Computed values

- CrPt₅P (space group P4/mmm), neutral vacant Cr site, 28-atom supercell, elemental reference states: PBEsol E_f 1.40 eV
- Ag₂GaAl₆ (space group C2/m), neutral Ne at an interstitial site, 27-atom supercell, elemental reference states: r2SCAN (remark: doubtful: the cell, or its vacuum, may be too small for this result) E_f 3.49 eV
- WMoIrAg (space group Pmm2), neutral W on the Ag site (next to 4 Ag, 6 Mo and 2 W), 32-atom supercell, elemental reference states: PBEsol E_f -0.47 eV
- Co5Pt7 (space group Cm), neutral Pt-on-Co antisite (site 3 of 5), 36-atom cell, Pt-rich: HSE06 (remark: doubtful: it includes the strain energy of another functional's geometry) E_f -0.82 eV
- MnCoAl₁₂ (space group Amm2), neutral vacant Al site (next to 9 Al and 2 Mn), 28-atom supercell, elemental reference states: r²SCAN-L (remark: doubtful: it includes the strain energy of another functional's geometry) E_f 1.40 eV
- ordered Ga₀.₅Al₀.₅As₀.₅Sb₀.₅ (space group Pmm2), neutral vacant Sb site (next to 2 Al and 4 Ga), 24-atom supercell, elemental reference states: PET-MAD-S 1.6 (machine-learned potential) E_f 0.70 eV
- PtPd2Ni5 (space group Pmm2), neutral Pt vacancy, 32-atom cell, from the pure elements: r²SCAN+rVV10 (remark: doubtful: it includes the strain energy of another functional's geometry) E_f 2.06 eV
- YScN₂ (space group Pmm2), neutral Sc on the Y site (site 3 of 4), 32-atom supercell, elemental reference states: PBEsol E_f -0.37 eV
- Sr₂FeNiO₆ (space group Fm-3m), neutral vacant Fe site, 40-atom supercell, elemental reference states: HSE06 (remark: doubtful: it includes the strain energy of another functional's geometry) E_f 10.38 eV
- Mg₄IrRhSn₂ (space group P-6m2), neutral Rh on the Mg site (next to 1 Ir, 4 Mg, 3 Rh and 3 Sn), 32-atom supercell, elemental reference states: PET-OMat-S (machine-learned potential) E_f 0.16 eV
- PtNb₂S₆, neutral vacant Nb site in a sheet, 27-atom supercell, elemental reference states: PBEsol E_f 6.45 eV
- Y5Sc3Sb8 (space group R-3m), neutral Sb vacancy (next to 3 Sc and 3 Y), 32-atom cell, from the pure elements: r2SCAN E_f 3.42 eV
- La₃GeN (space group C2/m), neutral vacant La site (14-fold site), 30-atom supercell, elemental reference states: HSE06 (remark: doubtful: it includes the strain energy of another functional's geometry) E_f 1.17 eV
- La₈Ir₅Ni (space group I-4), neutral vacant Ir site (site 1 of 2), 28-atom supercell, elemental reference states: optB88-vdW (remark: doubtful: it includes the strain energy of another functional's geometry) E_f 1.19 eV
- YRhAl5 (space group P4/mmm), neutral He interstitial, 56-atom cell, from the pure elements: r2SCAN E_f 1.36 eV
- In3AlAsSb3 (space group P3m1), neutral In-on-Sb antisite (site 3 of 3), 32-atom cell, from the pure elements: PBEsol E_f 1.28 eV
- ordered Mg₀.₅Cd₀.₅S₀.₇₅Te₀.₂₅ (space group R3m), neutral vacant Cd site (site 1 of 2), 32-atom supercell, elemental reference states: PET-OMat-S (machine-learned potential) E_f 3.19 eV
- Ca₃Pd₂ (space group R-3), neutral vacant Ca site (4-fold site), 30-atom simulation cell, Ca-rich chemical potentials: HSE06 (remark: doubtful: it includes the strain energy of another functional's geometry) E_f 2.07 eV
- In4AsSb3 (space group P-1), neutral In-on-Sb antisite (site 1 of 2), 32-atom cell, from the pure elements: PBEsol E_f 0.01 eV
- PdNiIn₄ (space group Fmmm), neutral Ni self-interstitial, 24-atom supercell, elemental reference states: PET-OMat-S (machine-learned potential) E_f 0.12 eV
- CsAlC₂O₆ (space group R-3), neutral Al self-interstitial, 40-atom supercell, elemental reference states: PBEsol E_f 3.16 eV
- HfPt₆Ag (space group P4/mmm), neutral Ag on the Pt site (next to 2 Ag, 2 Hf and 8 Pt), 32-atom supercell, elemental reference states: LDA (remark: doubtful: it includes the strain energy of another functional's geometry) E_f 0.46 eV
- ZrTi3N2 (space group Amm2), neutral N vacancy (next to 5 Ti and 1 Zr), 24-atom cell, from the pure elements: MACE-MPA-0 (machine-learned potential) E_f 4.06 eV
- TiVC (space group I-4m2), neutral vacant C site (next to 2 Ti and 4 V), 30-atom supercell, elemental reference states: HSE06 (remark: doubtful: it includes the strain energy of another functional's geometry) E_f 2.68 eV